crystal, symmetry, case, functional, remark, result
"aqueous conversion of [Co(C6H18N4)(H2O)2]²⁺ (octahedral, quartet, ligand bound by 4 amine N) to [Co(C6H18N4)(H2O)]²⁺ (square pyramidal, doublet, ligand bound by 4 amine N)", -, "balanced by liquid water; ligand, in any protonation state: triethylenetetramine", ωB97M-V/SMD//B3LYP-D4 with no outer waters, not checked against measurements, standard Gibbs free energy change at 25 °C 20.0 kJ mol⁻¹
electron ionization of gaseous Cr(CO)5(N2) with neutral loss of Cr(CO)5 to leave N2⁺ and 2 free electrons, -, -, B2GP-PLYP-D3(BJ)//ωB97X-D3(BJ), this method's mean absolute error is over its lab check's limit, thermochemical threshold E_th(0 K) 16.67 eV
gaseous Bi(SiH3)3, -, name: tris(silyl)bismuth, binary-encounter-Bethe (BEB) theory on G0W0 levels//ωB97X-D3(BJ), not checked against measurements, total ionisation cross section σ_ion for 10 eV electrons 0.418 Å²; total ionisation cross section σ_ion for 12 eV electrons 1.89 Å²; total ionisation cross section σ_ion for 15 eV electrons 5.34 Å²; total ionisation cross section σ_ion for 20 eV electrons 10.6 Å²; total ionisation cross section σ_ion for 30 eV electrons 16.9 Å²; total ionisation cross section σ_ion for 50 eV electrons 20.0 Å²
MgZnO2 (Pmc21) with Mo on 3.12% of the Mg sites (6.6×10²⁰ cm⁻³), -, "ordered alloy, periodic array of neutral dopants, at the undoped r2SCAN lattice, site symmetry 1, no spin-orbit coupling", TASK on r2SCAN geometries, "not checked against measurements; another form is close in energy, and other methods may prefer it; dopant states pin the Fermi level, so the carrier count is an estimate", "band center of the lowest majority-spin Mo d-derived CB state above the valence-band maximum 4.23 eV; bottom of the lowest-lying majority-spin molybdenum d band in the conduction band above the valence-band edge 4.22 eV; upper edge of the lowest majority-spin Mo d band in the conduction band, above the VBM 4.24 eV; fractional occupation of the lowest-energy majority-spin Mo d level in the CB 34 %; PDOS weight on Mo of the lowest majority-spin Mo-d conduction-band level 69 %"
polar orthorhombic (Pca21) ZrO2 with Ca on 3.12% of the cation sites and Nb on 6.25% of the cation sites, -, "stress-free, one quasi-random Zr29Nb2CaO64 cell, lowest unconstrained path found for polarization reversal in 32 formula units", r2SCAN+rVV10, not checked against measurements, "energy barrier to polarisation reversal, ΔE_b 31.3 meV per formula unit"
"O vacancy filled by one H in amorphous In-Sn-Zn oxide, In:Sn:Zn atomic ratio 1:1:1", -, "defect charge +1, H bridging Sn and In at 1.85 and 2.01 Å respectively, H to nearest O 2.52 Å", r2SCAN, a learned potential made the glass; this method's wavenumbers just missed their lab check, harmonic ν_max of H 1606 cm-1; net Bader charge of H -0.50 e
pristine (100) face of MgO, -, "ordered monolayer of the carboxylic acid C7H6O2 (R-COOH → RCOO* + H*, R = phenyl, H* on a surface anion), 3.25 molecules/nm², 2 per cell", BEEF-vdW on rev-vdW-DF2 geometries, this kind of calculation missed its lab check; such changes were mostly too negative, WF shift vs. uncoated substrate (flat-band vacuum-level step) 0.55 eV
reaction Ir(CH2CHCHCH2)Cp(g) → Ir(s) + 9/2 C2H2(g) + H2(g), -, -, rev-vdW-DF2, "this method missed its lab check, putting depositions too far uphill", "electronic energy change of the reaction, ΔE 8.86 eV; Gibbs reaction energy at 200 °C, all gases at 1 bar each 4.81 eV; Gibbs reaction energy at 300 °C, all gases at 1 bar each 4.08 eV; Gibbs reaction energy at 400 °C, all gases at 1 bar each 3.35 eV"
α-Al2O3, R-3c, "La_{Al}-Cu_{i} complex, charge +3, spin 1, about C1 symmetry, nucleus: Cu with 6 O at 1.87 to 1.93 Å and 1 Al at 2.27 Å, part of the defect and with the most spin", r2SCAN on HSE06 geometries, "transition-metal guests' couplings missed their lab check; much of the isotropic part may be the PAW potential's error; the orbital term is left out, and may be large", Fermi contact contribution to the ⁶³Cu hyperfine coupling -247 MHz
amorphous SrTiO3, -, "reaction Ti-O + HCl → Ti-Cl + H-O of one molecule with one Ti-O bond, at one 1.8 Å bond picked for a low transition state, with the attacked Ti bonded to 5 O, and the leaving O to 2 Ti and 1 Sr at angles of 95° and 143° to the bond, before the molecule comes", r2SCAN+rVV10, a learned potential made the glass, Bader effective charge of the Ti being attacked 2.25 e; AIM charge on the departing oxygen atom -1.20 e
"Ru(0001) with 0.25 ML of O in hcp hollows, (2×2)", -, "band of the antisymmetric C-H stretch of CH3 bonded to Si (6 modes per cell) at the reacting site after the step SiMe3(NMe2) → SiMe3* + NMe2*, 1.0 nm² supercell", rev-vdW-DF2, such values missed their lab check in r2SCAN+rVV10; the product may have lower forms, intensity-weighted mean harmonic frequency 3009 cm-1
pristine (10-10) face of AlN, -, "ordered monolayer of the phosphonic acid C12H24F3O3P (R-PO(OH)2 → RPO3H* + H*, R = 12,12,12-trifluorododecyl, H* on a surface anion), 2.59 molecules/nm², 2 per cell", rev-vdW-DF2, "this kind of calculation missed its lab check; such tilts were far too large; protons moved, so the layer isn't quite the equation's product", average inclination of the tails to the substrate normal 61 °
Si2N2O, -, "recoiling O atom, sinoite structure, axes c < b < a, bonded to 2 Si, 200-atom cell at 0 K, kicked about 3° off [001], 79° from pointing at a bonded neighbour, on a line that passes 0.2 Å from the O atom 4.8 Å ahead, one trajectory after a recoil of 17.2 eV", HSE06 on r2SCAN geometries, not checked against measurements, stored energy E_stored of the displacement damage after structural relaxation 8.60 eV
"CO-loss channel of dissociative electron attachment to gaseous Rh(CO)(NH3), with Rh(NH3)⁻ formed as loosely held pieces", -, -, r2SCAN-D4//ωB97X-D3(BJ), not checked against measurements, thermochemical threshold E_th(0 K) 2.57 eV
surface step Co(CH2CHCH2)(CO)3(ads) → Co(CH2CHCH2)(CO)2(ads) + CO(ads) on Co/Si-terminated CoSi(100) with a preadsorbed Cl coverage of 6.4 nm⁻², -, 1.56 nm² surface supercell, harmonic transition-state theory on r2SCAN+rVV10//rev-vdW-DF2, "the same calculation in rev-vdW-DF2 missed its lab check on clean surfaces' barriers; the surface itself rearranges; the energy of spin polarization is rev-vdW-DF2's; the layer rearranges into a higher form than its reference, and a lower one may exist; the barrier may be too high, as the path starts above the reactants' lowest state; the saddle has no imaginary mode on a rigid slab; the slab's lower magnetic state isn't used; may be too fast, as any rise to the separated fragments isn't counted", log10(k_f/s⁻¹) at 200 °C 1.5; log10(k_f/s⁻¹) at 300 °C 3.6; log10(k_f/s⁻¹) at 400 °C 5.0
Cl on O's site in amorphous Ga-Zn oxide (Ga:Zn = 1:2), -, "Fermi level at the conduction band minimum, against ½Cl2 and ½O2", HSE06, "a learned potential made the glass; not checked against measurements; some of its traps are shallow in r2SCAN, and may ionise in a larger cell", site-to-site variation (standard deviation) of ΔH_f for the defect with charge -1 0.59 eV
deprotonation of [Co(C2H4NO2)(H2O)4]²⁺ in water to give [Co(C2H4NO2)(OH)(H2O)3]⁺ and H⁺, -, "ligand, in any protonation state: glycinate", LC-ωPBE-D3(BJ)/SMD//B3LYP-D4 with no outer waters and a literature proton hydration energy, the same calculation in ωB97M-V/SMD missed its lab check; the method's mean absolute error on like measurements is 4.1 log units, −log₁₀ K_a (T = 25 °C) 1.2
beta-Ga2O3, C2/m, "S on O's site next to a vacancy of O, on the O site with 3 Ga neighbours at a mean 1.91 Å and the O site with 3 Ga neighbours at a mean 1.91 Å, net spin 0 μB at charge +2 and 1 μB at charge +1, in a metastable form at charge +2", r2SCAN, one charge is never the lowest (negative U); such energies were too low in their lab check, vertical electron photoionization energy of the defect in charge state +1 2.06 eV
reaction cyclo[CH(CH3)CH2CH2CH2CH2]* → cyclo[C(CH3)CH2CH2CH2CH2]* + H* on Al-terminated D023-ZrAl3(110), -, -, r2SCAN+rVV10//rev-vdW-DF2, the same calculation in rev-vdW-DF2 missed its lab check, "forward barrier E_a,fwd, referenced to the adsorbed reactant 1.44 eV; transition-state energy relative to the gas-phase reactant 0.98 eV"
non-crystalline In-Zn oxide of metal composition In:Zn = 2:1, -, "O atom (bonded to 4 In; 3.95 Å from the defect) at an O vacancy holding one H (charge -1; as H on metal; the missing O was bonded to 2 In and 2 Zn; nearest metals Zn at 2.1 Å, Zn at 2.2 Å, In at 2.5 Å, In at 2.5 Å and In at 3.2 Å)", r2SCAN, "not checked against measurements; a learned potential made the glass; the structure isn't a minimum in HSE06; it may ionize in a larger cell; metals trap two of the electrons, and in HSE06 such forms are almost never as stable as charge +1; includes a lasting rearrangement of the glass; without the cell's charged background, about 0.2 eV higher per unit of positive charge; with the core hole its sign may differ", "initial-state chemical shift of the O 1s binding energy from its mean in the defect-free film -0.27 eV; O 1s binding energy shift without final-state effects, relative to the same atom in the absence of the defect -0.03 eV"
ordered Hf0.5Zr0.5O2, Pc, "N_{O}-Sr_{Hf} complex, polar orthorhombic phase, Hf and Zr in alternate (001) planes, charge +2, at a 3-fold site of O, C1 symmetry, local vibrational mode: the 2nd highest of 2, an asymmetric O-N-O stretch", HSE06 at r2SCAN's lattice, "its lab check passed, but had no case like this", vibrational frequency in the harmonic approximation 1097 cm-1
α-Ga2O3 (R-3c) doped with Ge on 1.56% of the Ga sites (6.5×10²⁰ cm⁻³), -, "periodic charge-neutral doping, pristine r2SCAN lattice constants, SOC not included", r2SCAN, not checked against measurements, Fermi level position with respect to the conduction band edge (E_F − E_c) 0.879 eV
α-cristobalite SiO2(101) with 4.9 single silanols per nm², -, "band of the bend of OH bonded to Si (mixed with the Si-O stretch of OH bonded to Si; the 2nd highest in wavenumber of 3 such; one mode per cell) at the reacting site before the step Sn-O-H* + HfCl4 → Sn-O-HfCl3* + HCl (earlier: SnCl4 binds at O-H and loses Cl as HCl, then H2O replaces the grafted group's Cl with OH, releasing HCl (three times)), 1.6 nm² cell", PBEsol, not checked against measurements, I_IR per cell (E ⊥ surface) 5.7 km/mol
aqueous [Ba(C6H6O7)(H2O)8], -, "bicapped square antiprismatic, singlet, ligand bound by 1 alcohol OH and 1 carboxyl O, protonated at carboxyl O and coordinated alcohol O; ligand, in any protonation state: citrate", B3LYP-D4/C-PCM with 12 explicit outer waters, -, "mean Ba–O_carboxyl distance 2.742 Å; mean d(Ba–OH, alcohol) 2.852 Å; average barium–water bond length 2.962 Å; number of H-bonds donated to outer-shell waters 10; number of H-bonds accepted by the solute from the outer waters 9"
orthorhombic RhSi, Pnma, "point defect S_{i}, H2S and H2 partial pressures of 1 bar each, compound formation neglected", r2SCAN+rVV10 on rescaled r2SCAN geometries, not checked against measurements, log10 of the sulfur solubility (atoms per host atom) at 100 °C -53.7; log10 of the sulfur solubility (atoms per host atom) at 400 °C -31.3; log10 of the sulfur solubility (atoms per host atom) at 800 °C -20.7
hexagonal BN, -, "Mg_{B}-N_{B} complex, at the measured lattice, charge 0, spin 1/2, about C1 symmetry, nucleus: N with 1 N at 1.39 Å and 2 B at 1.45 to 1.47 Å, 1.39 Å from the atom with the most spin", PBEsol on HSE06 geometries, -, isotropic hyperfine parameter A_iso of ¹⁴N 1.97 MHz; ¹⁴N anisotropic hyperfine constant b (A∥ = a + 2b) 3.73 MHz; e²Qq/h (¹⁴N) 4.68 MHz; atomic spin population (Voronoi partitioning) 0.068 electrons
cubic C, Fd-3m, "C_{i}-C_{i} complex, charge 0, C1 symmetry, further mode above the host's phonon bands: the 8th highest of 8 calculated, largest on a C with 4 C as neighbours", r2SCAN, "the defect has a further local mode, which wasn't calculated", vibrational frequency in the harmonic approximation 1377 cm-1
hydroxylated anatase TiO2(001) surface (4.7 terminal OH/nm²), -, "N atom (in C6H18N3O3Ti; bonded to 2 C and Ti; one of 3 alike) of the adsorbed product of the step O-Ti(NMe2)3* + O3 → O-Ti(NMe2)2(NMeCH2-OOOH)* (earlier: Ti(NMe2)4 binds at O-H and loses NMe2 as HNMe2), 0.78 nm⁻² coverage", HSE06 ΔSCF on r2SCAN+rVV10 geometries, "its lab check passed, but had no case like this; the real surface's full reconstruction is left out; the product may have lower forms", "E_B(N 1s) (adsorbate-free surface E_vac = 0, calibrated to one experimental line) 403.35 eV"
a free-standing (101) film of 8 cation layers cut from polar orthorhombic (Pca21) ZrO2, -, "polar axis c, with 1 H2O taken up on each face per 37 Å² cell", PBEsol on r2SCAN+rVV10 geometries, the same calculation in r2SCAN+rVV10 missed its lab check; includes the effect of the field from its faces' net charge; the bare film is only metastable; it may have no barrier to the lower form; only metastable, "integral adsorption energy per H2O, starting from the uncovered film (negative for exothermic uptake) -1.998 eV"
O interstitial near the amorphous HfO2/amorphous InGaZnO4 interface, -, "1.6 Å inside amorphous InGaZnO4 from interface 1, coordinated by 1 In, 1 O and 1 Zn in the 0 charge state and by 1 Hf, 1 In and 1 Zn in the -2 state", HSE06, one site in one model, "spin-only total magnetic moment of the supercell, charge state -2 0.00 μ_B; length of the shortest bond formed by the O atom, with Zn, charge state -2 2.029 Å; partial charge of the oxygen atom from intrinsic atomic orbitals, charge state -2 -0.95 e"
gas-phase dissociative electron attachment e⁻ + Ga(OH)(Me-amd)2 → Ga(Me-amd)2⁻ (rearranged) + OH, -, "Me-amd: N,N'-dimethylacetamidinato", r2SCAN-D4//ωB97X-D3(BJ), not checked against measurements, thermochemical threshold E_th(0 K) 3.21 eV
orthorhombic NiSi, Pnma, "migration of the Os interstitial, c > a > b", r2SCAN, not checked against measurements, "migration barrier E_m (∥ [010]) 3.31 eV; upper bound on the migration barrier within the (001) plane 3.76 eV; upper limit on the migration energy for diffusion in all three dimensions 3.87 eV; transition-state solution energy of Os, highest saddle, vs. elemental bulk Os 4.40 eV; relative energy of the true interstitial configuration, referenced to the most stable configuration with the atom on a host site 2.51 eV; interstitial migration energy E_m along a path that never takes a substitutional site 1.73 eV"